Calculations on the Ge_In-N_O associate in bixbyite In2O3 (charge +3, spin 1/2, on the In site with 6 O at a mean 2.19 Å, about C1 symmetry, nucleus: In with 5 O at 2.09 to 2.17 Å, 3.03 Å from the atom with the most spin) with HSE06 hybrid DFT yield a ¹¹⁵In nuclear quadrupole coupling constant of 327 MHz, an asymmetry of the EFG tensor of 0.17, a spin density integrated over the atom's Voronoi cell of 0.004 electrons, an integrated s spin density inside the atomic PAW sphere of -0.001 electrons and a d-orbital spin population in the atom's PAW sphere of 0.001 electrons.